Simulation summary

compound; symmetry; method; remark; formation energy referenced to the Fm-3m phases of KCl and TlCl [meV atom⁻¹]
tetragonal KTlCl2; P4/mmm; DFT (PBEsol); doubtful: it includes the strain energy of another functional's geometry; -6.809